Calculations on missing O atom near the interface of amorphous SiO₂ with amorphous InGaZnO₄, atomistic model 2 (z = 2.1 Å into amorphous InGaZnO₄, with z = 0 at interface 2) with HISS (remark: one site in one model; one charge is only metastable; the glass itself may hold the carrier; a lower structure may be missing; the same calculation in HSE06 missed its lab check) yield an ε(+2/0) − E_VBM, a-InGaZnO₄ of 4.12 eV.